Computed values

interface between sodium (110) and baddeleyite-structured hafnium oxide (111); r2SCAN+rVV10; spacing: 1.91 Å